CaPdO₃ (calcium palladium oxide) (P6₃22) by DFT-r2SCAN → rate of change of the band gap with pressure 5.8 meV/GPa, computed dE_g/d ln V -0.60 eV, computed slope of the minimum direct gap vs. ln(V/V0) -0.24 eV, K 102 GPa
NiMn5O12 (C2/m) by r2SCAN+U+rVV10 → rate of change of the band gap with pressure -42.2 meV/GPa, computed dE_g/d ln V 1.88 eV, normalized volume derivative of the magnetic moment, (V/M)(dM/dV) 0.11, K 44.6 GPa
Na3Gd(CO3)3 (Ama2) by DFT-r2SCAN → rate of change of the band gap with pressure 72.0 meV/GPa, computed dE_g/d ln V -4.79 eV, normalized volume derivative of the magnetic moment, (V/M)(dM/dV) 0.01, K 66.6 GPa
aluminum selenate (R3̄) by DFT-r2SCAN → rate of change of the band gap with pressure 59.5 meV/GPa, computed dE_g/d ln V -3.62 eV, computed slope of the minimum direct gap vs. ln(V/V0) -3.78 eV, K 60.9 GPa